formula	space group	theory	remark	energy relative to the composition-weighted average of Cs₂NbI₆ and Rb₂NbI₆ in their Fm3̄m forms [meV atom⁻¹]
NbRbCsI₆	F4̄3m, no. 216	vdW-DF3-opt1	doubtful: the cell and its end members may not have kept one structure	0.508